{"formula": "KBiO3", "sg": "Pn-3", "case": "neutral O vacancy", "xc": "r2SCAN", "vacancy-induced change in total magnetic moment [μB]": 0.00}
{"formula": "LiSi11BO24", "sg": "C2, monoclinic", "case": "neutral missing Si atom", "xc": "r2SCAN", "vacancy-induced change in total magnetic moment [μB]": 0.00}
{"formula": "copper(II) molybdate-III", "case": "neutral missing O atom", "xc": "r2SCAN", "vacancy-induced change in total magnetic moment [μB]": 0.73}
{"formula": "Sr2GaTaO6", "sg": "I4/m", "case": "neutral O vacancy", "xc": "r2SCAN", "vacancy-induced change in total magnetic moment [μB]": 0.00}
{"formula": "Li5AlO4", "sg": "Pmmn", "case": "neutral Al vacancy", "xc": "r2SCAN", "vacancy-induced change in total magnetic moment [μB]": 3}
{"formula": "Ba2HfS4", "sg": "I4/mmm, tetragonal", "case": "neutral missing S atom", "xc": "r2SCAN+rVV10", "vacancy-induced change in total magnetic moment [μB]": 0.00}
{"formula": "silver sulphide", "sg": "Cmcm, orthorhombic", "case": "neutral missing Ag atom", "xc": "r2SCAN", "vacancy-induced change in total magnetic moment [μB]": 0.00}
{"formula": "Sr2MnFeO6", "sg": "Fm-3m, cubic", "case": "neutral missing O atom", "xc": "r2SCAN", "vacancy-induced change in total magnetic moment [μB]": 1.89}
{"formula": "rock-salt cobalt monoxide", "case": "neutral missing O atom", "xc": "r2SCAN+U", "vacancy-induced change in total magnetic moment [μB]": 0.00}
{"formula": "KTl2InCl4", "sg": "Imm2, orthorhombic", "case": "neutral missing Cl atom", "xc": "r2SCAN+rVV10", "vacancy-induced change in total magnetic moment [μB]": 0.00}
{"formula": "AgNbSe3", "sg": "Cmcm, orthorhombic", "case": "neutral missing Se atom", "xc": "r2SCAN+rVV10", "vacancy-induced change in total magnetic moment [μB]": 1.19}
{"formula": "LiAl3B2O8", "sg": "Pmc21, orthorhombic", "case": "neutral missing B atom", "xc": "r2SCAN", "vacancy-induced change in total magnetic moment [μB]": 1}